Calculated properties

crystal & system & theory & remark & result \\
\hline
α-cristobalite SiO2(101) with a single-silanol density of 4.9 nm⁻² & band of the bend of OH bonded to Si (mixed with the motion of the slab's own bonds; Si-O stretch of OH bonded to Si; the lower in wavenumber of 2 such; 2 modes per cell) at the reacting site after the step O-HfCl3* + HCOOH → O-HfCl2(O2CH)* + HCl (earlier: HfCl4 binds at O-H and loses Cl as HCl), computational cell 1.6 nm² in area & r2SCAN+rVV10 & not checked against measurements; the product may have lower forms; less sure, as it couples to atoms that were held & IR intensity per cell from the dynamic dipole normal to the surface 130 km/mol \\
reaction Rh(Cp)* → Rh(cyclo[CCHCHCHCH])* + H* on Al/Rh-terminated RhAl(110) precovered with 2.0 Al(CH3) per nm² & slab area 1.01 × 10⁻¹⁴ cm² per cell & harmonic transition-state theory on r2SCAN+rVV10//rev-vdW-DF2 & the same calculation in rev-vdW-DF2 missed its lab check on clean surfaces' barriers; an adsorbed state may be short-lived & log10 of the reverse rate constant in s⁻¹ at 300 °C, per site at unit coverages 7.3 \\
reaction Si2H6* → 2 SiH3* on Si-terminated tetragonal WSi2(112) precovered with 14.5 Si per nm² & slab area 1.24 × 10⁻¹⁴ cm² per cell & harmonic transition-state theory on r2SCAN+rVV10//rev-vdW-DF2 & the same calculation in rev-vdW-DF2 missed its lab check on clean surfaces' barriers; the surface itself rearranges; the layer rearranges into a lower form than its reference; the search may have missed a lower arrangement of the layer & log10 of the reverse rate constant in s⁻¹ at 300 °C, per site at unit coverages -12.1 \\
polar Pca2₁ phase of ZrO2 with 6.25 cat.% Mg and 6.25 cat.% W & zero external stress, random alloy modelled by one Zr28Mg2W2O64 SQS & r2SCAN & not checked against measurements & arithmetic mean of the Voigt and Reuss bulk moduli 175 GPa; arithmetic mean of the Voigt and Reuss shear moduli 95 GPa \\